Computed values

crystal, space group, theory, result, measured
LaAuIn2, Cmcm, DFT (r2SCAN), density of electronic states at ε_F 0.43 per eV per atom, -
TlPuO3(SeO3), P1, r²SCAN+U, occupation n_5f per Pu atom 4.8; Pu 5f-band center vs. VBM (occupied states) -2.03 eV; occupation n_4p per Se atom 2.1; Se 4p-band center vs. VBM (occupied states) -4.79 eV; occupation n_2p per O atom 4.5; O 2p-band center vs. VBM (occupied states) -2.61 eV, -
LaMg9Ag3, C2/m, DFT (r2SCAN), ħω_p 3.93 eV; r.m.s. Fermi speed 5.15 ×10⁵ m/s; resistivity–mean free path product (ρλ) 18.2 ×10⁻¹⁶ Ω m²; minimum plasma frequency 3.61 eV; largest principal plasma frequency 4.33 eV; figure of merit ρλ along the optimal transport axis 16.7 ×10⁻¹⁶ Ω m², -
SrAgGa2Si, Imm2, DFT (r2SCAN), imaginary dielectric function ε_2 (interband only) at 0.5 eV 41; imaginary dielectric function ε_2 (interband only) at 0.75 eV 23; imaginary dielectric function ε_2 (interband only) at 1 eV 17; imaginary dielectric function ε_2 (interband only) at 1.25 eV 17; imaginary dielectric function ε_2 (interband only) at 1.5 eV 19; imaginary dielectric function ε_2 (interband only) at 2 eV 18, -
Sc2Zn5Sn, Cmcm, DFT (r2SCAN), ħω_p 3.27 eV; r.m.s. Fermi speed 4.53 ×10⁵ m/s; resistivity–mean free path product (ρλ) 22.8 ×10⁻¹⁶ Ω m²; minimum plasma frequency 1.93 eV; largest principal plasma frequency 4.47 eV; figure of merit ρλ along the optimal transport axis 13.0 ×10⁻¹⁶ Ω m², -
CeOI2, R3m, r²SCAN+rVV10 shifted to the HSE06 gap, long-wavelength index of refraction 3.13; electronic part of the relative permittivity (ε_el) 9.83; optical constant n at 589 nm 2.67; double refraction at long wavelengths 0.224; birefringence at a wavelength of 589 nm 0.629; threshold energy for direct absorption of 1 per micrometer 0.98 eV, -
Ba8Y3Pt4O18, Pm-3m, DFT (r2SCAN), occupation n_5p per Ba atom 5.9; centre of gravity of the occupied Ba 5p states with respect to the Fermi energy -12.55 eV; occupation n_4d per Y atom 1.4; centre of gravity of the occupied Y 4d states with respect to the Fermi energy -3.62 eV; occupation n_5d per Pt atom 8.0; centre of gravity of the occupied Pt 5d states with respect to the Fermi energy -3.18 eV, -
La2Mg7, R-3m, DFT (r2SCAN), width of the hyperbolic region 0.00 eV; avg. Im ε_inter for λ from 800 to 2500 nm 45, -
BaCuZnGe2, I-4m2, DFT (r2SCAN), occupation n_5p per Ba atom 6.0; centre of gravity of the occupied Ba 5p states with respect to the Fermi energy -13.26 eV; occupation n_3d per Cu atom 9.8; centre of gravity of the occupied Cu 3d states with respect to the Fermi energy -2.91 eV; occupation n_3d per Zn atom 10; centre of gravity of the occupied Zn 3d states with respect to the Fermi energy -7.51 eV, -
Cs4ErY3Se8, R-3m, r²SCAN+rVV10, m_h* (ab plane) 0.53 m_e; c-axis hole effective mass 3.9 m_e, -
Ca2Pd7ZnP3, I-4m2, DFT (r2SCAN), reflectivity for light of wavelength 450 nm 49 %; reflectivity for light of wavelength 550 nm 55 %; reflectivity for light of wavelength 633 nm 48 %; reflectivity for light of wavelength 650 nm 49 %, -
YAuZn4, P-6m2, DFT (r2SCAN), unscreened Drude plasma frequency ħω_p 5.03 eV; minimum Drude plasma frequency over polarization directions 4.64 eV; lowest plasmon frequency 11.46 eV; Q_LSP (−ε′/ε″) at 633 nm 0.18; α_s (opaque sample) 38 %; luminous transmittance of a 10 nm thick film 28 %, -
Tl2CuCo3F12, P1, r²SCAN+U, absolute value of the spin moment μ_S at the Cu site (SOC included) 0.80 μ_B, -
Ag3Te2, P4mm, r²SCAN+rVV10, reflectance trough wavelength 690 nm; dip reflectance 15 %, -
La2MgCu3Zn4, P-4m2, DFT (r2SCAN), density of electronic states at ε_F 0.67 per eV per atom, -
Mn3IrSi, P213, DFT (r2SCAN), V/N 13.9 A^3/atom, -
Sr8InAl2, Immm, DFT (r2SCAN), E_form -0.13 eV per atom, -
LiRh2Ga, Fm-3m, DFT (r2SCAN), C_abs/V of a small sphere in water (400–700 nm) 23 μm²/μm³; C_abs/V of a small sphere in water (700–1350 nm) 4.4 μm²/μm³, -
yttrium niobate, C2/m, DFT (r2SCAN), crystallographic density D_x 4.45 g/cm^3, "YNbO4 (β-fergusonite, C2/c): density 5.57 g/cm³ (calculated from cell)"
CoNi4Pt7, P-1, DFT (r2SCAN), ħω_p 4.44 eV; r.m.s. Fermi speed 3.35 ×10⁵ m/s; resistivity–mean free path product (ρλ) 10.3 ×10⁻¹⁶ Ω m²; minimum plasma frequency 4.08 eV; largest principal plasma frequency 4.98 eV; figure of merit ρλ along the optimal transport axis 8.64 ×10⁻¹⁶ Ω m², -
CaIr6Si4, P-6m2, DFT (r2SCAN), real part of the dielectric function at 633 nm 6.3; dielectric loss factor ε″ at 633 nm wavelength 24, -
La2GaSe, Cmcm, r²SCAN+rVV10, unscreened Drude plasma frequency ħω_p 2.59 eV; minimum Drude plasma frequency over polarization directions 1.79 eV; lowest plasmon frequency 11.76 eV; α_s (opaque sample) 53 %; luminous transmittance of a 10 nm thick film 40 %; width of the hyperbolic region 0.00 eV, -
Sc2MgPd4Al, P4/mmm, DFT (r2SCAN), density of electronic states at ε_F 0.51 per eV per atom, -
Ru2NiSi, P4/mmm, DFT (r2SCAN), average Bader volume per Ru atom 14.6 Å^3; average Bader volume per Ni atom 9.7 Å^3; average Bader volume per Si atom 9.7 Å^3, -